Calculated properties

transition state for diffusion of O into the Mo/Si-terminated tetragonal MoSi2(110) surface, between the most favorable on-surface site and the most favorable site in the first 2.15 Å below the surface, 1.9 O atoms/nm²; rev-vdW-DF2; lower of the two O vibrational frequencies perpendicular to the path (host atoms fixed): 233 cm^-1; frequency ν of the stiffer of the two O vibrations perpendicular to the diffusion path, host held fixed: 482 cm^-1
one additional O atom incorporated in an amorphous TiB2 matrix, most stable position in a single cell, titanium neighbors at 1.92, 1.96, 1.99 and 2.12 Å; r2SCAN (remark: a learned potential made the glass); lowest of the three local vibrational mode (LVM) frequencies of O in the frozen host: 261 cm^-1; O vibrational frequency (host atoms fixed, middle of three modes): 411 cm^-1; O vib. freq. (highest of 3, fixed host): 665 cm^-1